Calculated properties

Q: What does PET-OMat-S+D3(BJ) (machine-learned potential) give for CuPt-ordered Ga0.5Al0.5As (uniaxial strain ε = +0.75% along [0001])?
A: The strain energy per atom is 0.473 meV/atom and the tension-positive uniaxial stress is 0.911 GPa.

Task: estimate the rev-vdW-DF2 result for WMoS2Te2 (P3m1) (shear strain of +4.5% between the [1-100] and [11-20] directions).
Answer: strain energy per atom 9.374 meV/atom and shear stress σs 3.091 GPa

Task: estimate the rSCAN result for ordered MoS1.5Se0.5 (P3m1) (uniaxial strain ε = -3% along [1-100]) (remark: doubtful: it includes the strain energy of another functional's geometry).
Answer: strain energy per atom 19.43 meV/atom

Task: estimate the PBEsol result for Tl3SbTe3 (R3m) (shear strain of +4.5% between the [0001] and [11-20] directions).
Answer: strain energy per atom 2.008 meV/atom and shear stress σs 0.427 GPa

Q: What does PBEsol give for ordered Hg0.25Zn0.75S (P-4m2) ((001) in-plane biaxial strain of +1.2%)?
A: The strain energy per atom is 1.385 meV/atom and the direction-averaged in-plane stress σip (positive for tension) is 0.891 GPa.

Q: What does PET-MAD-S 1.6 (machine-learned potential) give for Nb8Ni2SnSi (P422) ((110) in-plane biaxial strain of +2.25%)?
A: The strain energy per atom is 13.90 meV/atom and the direction-averaged in-plane stress σip (positive for tension) is 5.694 GPa.

Q: What does Stillinger-Weber (force field) give for ordered CdS0.75Se0.25 (Cm) ((001) plane strained biaxially by -4.5%, remaining dimensions unchanged)?
A: The strain energy per atom is 49.57 meV/atom and the direction-averaged in-plane stress σip (positive for tension) is -7.485 GPa.

Q: What does GFN1-xTB (tight binding) give for carbon (R-3m) ((0001) in-plane biaxial strain of -1.2%)?
A: The strain energy per atom is 11.96 meV/atom and the direction-averaged in-plane stress σip (positive for tension) is -18.89 GPa.